When the aqueous cleavage of the Si-N bond of Si(NH2)3-N(SiH3)2 (a cluster model of silicon nitride) by HF with HCl (3 further explicit waters, etchant at 1 mol/L, its parts already together, associative path) is calculated with r²SCAN-D4/SMD//B3LYP-D4 (remark: this method missed its lab check; in ωB97M-V/SMD it lies below a neighboring minimum, so is no barrier from that side), the G_rel of the 3rd TS (H transfer, T = 25 °C, zero at separated reactants) is -82.1 kJ/mol.
When the aqueous cleavage of the Ga-N bond of Ga(OH)2(H2O)-NHGa(OH)2(H2O) (a cluster model of GaN) by oxalic acid (3 additional explicit water molecules, 1 M etchant, pathway in which the metal first binds the incoming group) is calculated with ωB97M-V/SMD//B3LYP-D4 (remark: this method missed its lab check; no saddle was found, so a constrained structure stands in for it; includes the metal's uptake of water; the metal may hold too few waters; forms with a further bridge, which can be much lower, were left out), the free energy of the third transition state (Ga-N bond breaking) with respect to the isolated reactants at 25 °C is -3.3 kJ/mol.
We ran r²SCAN-D4/SMD//B3LYP-D4 on Si-N bond scission by aqueous H3PO4 in Si(NH2)3-NH2 (a model cluster for Si3N4) (3 added explicit waters, c(etchant) = 1 mol/L, along the associative path) (remark: this method missed its lab check) and found that its free-energy change at 25 °C on going from the isolated reactants to the third transition state (formation of the Si-O bond) is -51.5 kJ/mol, its ΔG for forming the fourth intermediate, an adduct, from the isolated reactants at 25 °C is -85.2 kJ/mol, its G(TS4) − G(separated reactants) for Si-N cleavage at 25 °C is -51.4 kJ/mol and its ΔGPC relative to isolated reactants (T = 25 °C) is -95.7 kJ/mol.
When the aqueous cleavage of the Si-O bond of SiF2-O in the ring SiF2O(SiH2O)4 (a cluster model of SiO2) by HF2⁻ (3 further explicit waters, etchant at 1 mol/L, associative path) is calculated with r²SCAN-D4/SMD//B3LYP-D4 (remark: this method missed its lab check; in ωB97M-V/SMD it lies below a neighboring minimum, so is no barrier from that side), the G_rel of the 3rd TS (H transfer, T = 25 °C, zero at separated reactants) is -23.9 kJ/mol.
We ran LC-ωPBE-D3(BJ)/SMD//B3LYP-D4 on the wet-etch step in which aqueous OH⁻ breaks the Si-H bond of SiGeSn (modeled as the cluster Si(SiH3)(SnH3)(OH)-H) (3 added explicit waters, c(etchant) = 1 mol/L, along the associative path) (remark: this method missed its lab check; in ωB97M-V/SMD it lies below a neighboring minimum, so is no barrier from that side) and found that its G_rel of the 3rd TS (H transfer, T = 25 °C, zero at separated reactants) is 24.3 kJ/mol.
When the wet-etch step in which aqueous HF2⁻ breaks the Ga-As bond of the GaAs cluster model Ga(OH)2(H2O)-AsH2 (3 additional explicit water molecules, 1 M etchant, pathway in which the metal first binds the incoming group) is calculated with ωB97M-V/SMD//B3LYP-D4 (remark: this method missed its lab check; in ωB97M-V/SMD it lies below a neighboring minimum, so is no barrier from that side; the vibrations don't confirm a saddle; includes the metal's uptake of water; the metal may hold too few waters), the free energy of the third transition state (Ga-As bond breaking) with respect to the isolated reactants at 25 °C is 2.7 kJ/mol.
When the attack of HF2⁻, accompanied by NH4⁺, that cleaves the Si–O bond of Si(OH)F2-OSi(OH)3 (a molecular model of SiO2) in water (associative mechanism, 3 additional explicit waters, preformed etchant complex at 1 mol/L) is calculated with ωB97M-V/SMD//B3LYP-D4 (remark: this method missed its lab check; in ωB97M-V/SMD it lies below a neighboring minimum, so is no barrier from that side), the G_rel of the 3rd TS (H transfer, T = 25 °C, zero at separated reactants) is -6.8 kJ/mol.
We ran LC-ωPBE-D3(BJ)/SMD//B3LYP-D4 on the reaction of H3PO4 with Ga(OH)2(H2O)–AsH2 (model compound for GaAs) that cleaves the Ga–As linkage in aqueous solution (2 additional explicit water molecules, 1 M etchant, pathway in which the metal first binds the incoming group) (remark: this method missed its lab check; in ωB97M-V/SMD it lies below a neighboring minimum, so is no barrier from that side; includes the metal's uptake of water; the metal may hold too few waters) and found that its free energy of the third transition state (Ga-As bond breaking) with respect to the isolated reactants at 25 °C is -15.0 kJ/mol.
When the Si-Si cleavage reaction between F⁻(aq) and the SiH2(OH)-SiH3 cluster model of silicon (3 added explicit waters, c(etchant) = 1 mol/L, along the associative path) is calculated with ωB97M-V/SMD//B3LYP-D4 (remark: this method missed its lab check; in ωB97M-V/SMD it lies below a neighboring minimum, so is no barrier from that side), the G_rel of the 3rd TS (H transfer, T = 25 °C, zero at separated reactants) is 41.7 kJ/mol.
When Si–N bond cleavage by aqueous OH⁻ in the silicon nitride cluster model Si(OH)3-NH2 (1 further explicit water, etchant at 1 mol/L, associative path) is calculated with PBE0-D3(BJ)/SMD//B3LYP-D4 (remark: this method missed its lab check; in ωB97M-V/SMD it lies below a neighboring minimum, so is no barrier from that side; with so few waters the separated reactants lie too high, so the etchant seems too reactive), the G_rel of the 3rd TS (H transfer, T = 25 °C, zero at separated reactants) is -9.8 kJ/mol and the G(TS4) − G(separated reactants) for Si-N cleavage at 25 °C is -4.9 kJ/mol.
We ran PBE0-D3(BJ)/SMD//B3LYP-D4 on the aqueous cleavage of the Si-N bond of Si(OH)F2-NHSiH3 (a cluster model of silicon nitride) by HF with H3O⁺ (3 further explicit waters, etchant at 1 mol/L, its parts already together, associative path) (remark: this method missed its lab check; no saddle was found, so a constrained structure stands in for it) and found that its free energy of the third transition state (Si-N bond breaking) with respect to the isolated reactants at 25 °C is 0.4 kJ/mol.
We ran ωB97M-V/C-PCM//B3LYP-D4 on the aqueous cleavage of the Si-N bond of Si(NHSiH3)(NH2)2-NH2 (a cluster model of silicon nitride) by OH⁻ (3 further explicit waters, etchant at 1 mol/L, associative path) (remark: this method missed its lab check; in ωB97M-V/SMD it lies below a neighboring minimum, so is no barrier from that side) and found that its free energy of the third transition state (Si-N bond breaking) with respect to the isolated reactants at 25 °C is 24.2 kJ/mol.
When the aqueous cleavage of the Si-O bond of SiF3-OAs(OH)2 (a cluster model of arsenic-doped oxide) by acid hydrolysis with H3O⁺ (3 added explicit waters, c(etchant) = 1 mol/L, along the associative path) is calculated with ωB97M-V/C-PCM//B3LYP-D4 (remark: this method missed its lab check; in ωB97M-V/SMD it lies below a neighboring minimum, so is no barrier from that side; probably too high, as the hydronium must stay beside the bond), the G_rel of the 3rd TS (H transfer, T = 25 °C, zero at separated reactants) is 65.0 kJ/mol.
When Si–N bond cleavage by aqueous OH⁻ in the silicon nitride cluster model Si(NH2)2F-NHSiH3 (4 added explicit waters, c(etchant) = 1 mol/L, along the associative path) is calculated with ωB97M-V/C-PCM//B3LYP-D4 (remark: this method missed its lab check; in ωB97M-V/SMD it lies below a neighboring minimum, so is no barrier from that side), the TS3 free energy vs. free reactants (H transfer with Si-N bond rupture, 25 °C) is 19.6 kJ/mol.
When Si–N bond cleavage by aqueous OH⁻ in the silicon nitride cluster model Si(NHSiH3)2(OH)-NHSiH3 (3 added explicit waters, c(etchant) = 1 mol/L, along the associative path) is calculated with r²SCAN-D4/SMD//B3LYP-D4 (remark: this method missed its lab check; in ωB97M-V/SMD it lies below a neighboring minimum, so is no barrier from that side), the free energy of the third transition state (Si-N bond breaking) with respect to the isolated reactants at 25 °C is 38.5 kJ/mol.
We ran ωB97M-V/SMD//B3LYP-D4 on Si–N bond cleavage by aqueous HF2⁻ in the silicon nitride cluster model Si(NHSiH3)2(NH2)-NHSiH3 (3 added explicit waters, c(etchant) = 1 mol/L, along the associative path) (remark: this method missed its lab check; in ωB97M-V/SMD it lies below a neighboring minimum, so is no barrier from that side) and found that its G_rel of the 3rd TS (H transfer, T = 25 °C, zero at separated reactants) is 41.7 kJ/mol.
We ran ωB97M-V/SMD//B3LYP-D4 on Si–N bond cleavage by aqueous OH⁻ in the silicon nitride cluster model Si(NH2)3-NHSiH3 (3 added explicit waters, c(etchant) = 1 mol/L, along the associative path) (remark: this method missed its lab check; in ωB97M-V/SMD it lies below a neighboring minimum, so is no barrier from that side) and found that its free energy of the third transition state (Si-N bond breaking) with respect to the isolated reactants at 25 °C is 60.6 kJ/mol.
We ran ωB97M-V/C-PCM//B3LYP-D4 on the Ga-O bond-breaking reaction in wet etching of Ga silicate (cluster model [Ga(OH)3-OSi(OH)3]⁻) by aqueous H3PO4 (3 additional explicit water molecules, 1 M etchant, pathway in which the metal first binds the incoming group) (remark: this method missed its lab check; no saddle was found, so a constrained structure stands in for it; includes the metal's uptake of water; the metal may hold too few waters; forms with a further bridge, which can be much lower, were left out) and found that its free energy of the third transition state (Ga-O bond breaking) with respect to the isolated reactants at 25 °C is -5.6 kJ/mol.
When the aqueous cleavage of the Zn-O bond of Zn(OH)(H2O)2-OIn(OH)2(H2O) (a cluster model of an oxide of In, Ga, Zn or Sn, such as IGZO or ITO) by oxalic acid (3 further explicit waters, etchant at 1 mol/L, a path on which the metal first binds the new group) is calculated with ωB97M-V/SMD//B3LYP-D4 (remark: this method missed its lab check; no saddle was found, so a constrained structure stands in for it; includes the metal's uptake of water; the metal may hold too few waters; forms with a further bridge, which can be much lower, were left out), the free energy of the third transition state (Zn-O bond breaking) with respect to the isolated reactants at 25 °C is -58.3 kJ/mol.
We ran ωB97M-V/SMD//B3LYP-D4 on Si–N bond cleavage by HF together with H3O⁺ in the silicon nitride cluster model Si(NH2)(OH)2-NHSiH3 in aqueous solution (associative mechanism, 3 additional explicit waters, preformed etchant complex at 1 mol/L) (remark: this method missed its lab check; no saddle was found, so a constrained structure stands in for it) and found that its free energy of the third transition state (Si-N bond breaking) with respect to the isolated reactants at 25 °C is -55.2 kJ/mol.
When the B-O bond-breaking step in the etching of borosilicate glass by aqueous HF + H3O⁺ (cluster model BF2-OSi(OH)3) (associative mechanism, 3 additional explicit waters, preformed etchant complex at 1 mol/L) is calculated with PBE0-D3(BJ)/SMD//B3LYP-D4 (remark: this method missed its lab check; no saddle was found, so a constrained structure stands in for it), the free energy of the third transition state (B-O bond breaking) with respect to the isolated reactants at 25 °C is 40.0 kJ/mol.
When the aqueous cleavage of the Si-N bond of Si(NH2)2F-NHSiH3 (a cluster model of silicon nitride) by NH2OH (by its O) (3 further explicit waters, etchant at 1 mol/L, associative path) is calculated with LC-ωPBE-D3(BJ)/SMD//B3LYP-D4 (remark: this method missed its lab check; in ωB97M-V/SMD it lies below a neighboring minimum, so is no barrier from that side), the G_rel of the 3rd TS (H transfer, T = 25 °C, zero at separated reactants) is 20.4 kJ/mol, the ΔG‡ of TS4 (H transfer) measured from the separated reactants at 25 °C is 0.0 kJ/mol, the Gibbs energy of the sixth transition state relative to the separated reactants (H transfer, 25 °C) is 4.2 kJ/mol and the Gibbs energy of the seventh transition state relative to the separated reactants (H transfer, 25 °C) is 8.1 kJ/mol.
When F⁻-induced Si–N bond scission in Si(OH)2F-NHSiH3 (a cluster representing silicon nitride) in water (3 added explicit waters, c(etchant) = 1 mol/L, along the associative path) is calculated with PBE0-D3(BJ)/SMD//B3LYP-D4 (remark: this method missed its lab check; in ωB97M-V/SMD it lies below a neighboring minimum, so is no barrier from that side), the G_rel of the 3rd TS (H transfer, T = 25 °C, zero at separated reactants) is 45.0 kJ/mol and the G(TS4) − G(separated reactants) for Si-N cleavage at 25 °C is 34.5 kJ/mol.
When the aqueous cleavage of the Ge-O bond of GeH(GeH3)2-OH (a cluster model of germanium) by HF2⁻ (3 added explicit waters, c(etchant) = 1 mol/L, along the associative path) is calculated with r²SCAN-D4/SMD//B3LYP-D4 (remark: this method missed its lab check; no saddle was found, so a constrained structure stands in for it), the free energy of the third transition state (Ge-O bond breaking) with respect to the isolated reactants at 25 °C is 28.4 kJ/mol.
We ran ωB97M-V/C-PCM//B3LYP-D4 on Si-O bond breaking by H3PO4(aq) plus H3O⁺(aq) in SiO2 modeled as a Si(OSiH3)(OH)2-OSiH3 cluster (associative mechanism, 3 additional explicit waters, preformed etchant complex at 1 mol/L) (remark: this method missed its lab check; in ωB97M-V/SMD it lies below a neighboring minimum, so is no barrier from that side) and found that its free energy of the third transition state (Si-O bond breaking) with respect to the isolated reactants at 25 °C is 62.5 kJ/mol.
When the aqueous cleavage of the Hf-O bond of Hf(OH)3-OHf(OH)3 (a cluster model of HfO2) by oxalic acid (3 further explicit waters, etchant at 1 mol/L, a path on which the metal first binds the new group) is calculated with PBE0-D3(BJ)/SMD//B3LYP-D4 (remark: this method missed its lab check; no saddle was found, so a constrained structure stands in for it; includes the metal's uptake of water; the metal may hold too few waters; forms with a further bridge, which can be much lower, were left out), the free energy of the third transition state (Hf-O bond breaking) with respect to the isolated reactants at 25 °C is -80.6 kJ/mol.
When the reaction of HCl with WO2(OH)–OWO2OH (model compound for WO3) that cleaves the W–O linkage in aqueous solution (pathway with the new ligand coordinating to the metal first, 3 additional explicit waters, preformed etchant complex at 1 mol/L) is calculated with ωB97M-V/SMD//B3LYP-D4 (remark: this method missed its lab check; no saddle was found, so a constrained structure stands in for it; in ωB97M-V/SMD it lies below a neighboring minimum, so is no barrier from that side; includes the metal's uptake of water; the metal may hold too few waters; forms with a further bridge, which can be much lower, were left out), the free energy of the third transition state (W-O bond breaking) with respect to the isolated reactants at 25 °C is 6.5 kJ/mol.
We ran ωB97M-V/C-PCM//B3LYP-D4 on the reaction of HF with SiF3–OSiH3 (model compound for SiO2) that cleaves the Si–O linkage in aqueous solution (3 added explicit waters, c(etchant) = 1 mol/L, along the associative path) (remark: this method missed its lab check; in ωB97M-V/SMD it lies below a neighboring minimum, so is no barrier from that side) and found that its G_rel of the 3rd TS (H transfer, T = 25 °C, zero at separated reactants) is 18.3 kJ/mol.
We ran PBE0-D3(BJ)/SMD//B3LYP-D4 on the wet-etch step in which aqueous H2F3⁻ breaks the Si-O bond of the SiO2 cluster model SiF3-OSi(OH)3 (3 added explicit waters, c(etchant) = 1 mol/L, along the associative path) (remark: this method missed its lab check; in ωB97M-V/SMD it lies below a neighboring minimum, so is no barrier from that side) and found that its G_rel of the 3rd TS (H transfer, T = 25 °C, zero at separated reactants) is -20.6 kJ/mol.
We ran LC-ωPBE-D3(BJ)/SMD//B3LYP-D4 on Si–H bond scission in Si(OH)3-H by F⁻(aq) (3 added explicit waters, c(etchant) = 1 mol/L, along the associative path) (remark: this method missed its lab check; in ωB97M-V/SMD it lies below a neighboring minimum, so is no barrier from that side) and found that its G_rel of the 3rd TS (H transfer, T = 25 °C, zero at separated reactants) is 57.7 kJ/mol.
We ran r²SCAN-D4/SMD//B3LYP-D4 on hydrolytic B-O cleavage of BF2-OSi(OH)3 (a cluster representing borosilicate glass) by aqueous acid (H3O⁺) (3 added explicit waters, c(etchant) = 1 mol/L, along the associative path) (remark: this method missed its lab check; no saddle was found, so a constrained structure stands in for it; probably too high, as the hydronium must stay beside the bond) and found that its TS3 free energy vs. free reactants (H transfer with B-O bond rupture, 25 °C) is 41.9 kJ/mol.
When aqueous Ge-H scission on germanium (GeH(GeH3)(OH)-H cluster) with F⁻ as the etching species (3 added explicit waters, c(etchant) = 1 mol/L, along the associative path) is calculated with ωB97M-V/C-PCM//B3LYP-D4 (remark: this method missed its lab check; in ωB97M-V/SMD it lies below a neighboring minimum, so is no barrier from that side), the G_rel of the 3rd TS (H transfer, T = 25 °C, zero at separated reactants) is 135.3 kJ/mol.